Computed values

[r2SCAN meta-GGA] monoclinic Cu2Al2Se3S (C2): effective mass of electrons = 0.19 m_e
[r2SCAN meta-GGA] tetragonal barium strontium gold oxide BaSr4Au2O8 (I4/mmm): effective mass of electrons = 0.56 m_e
[r2SCAN+rVV10] rhombohedral potassium lanthanum zirconium selenide K3La3ZrSe8 (R-3m): effective mass of electrons = 0.82 m_e
[r2SCAN meta-GGA] Tb3Ga5O12 (Ia-3d): effective mass of electrons = 0.34 m_e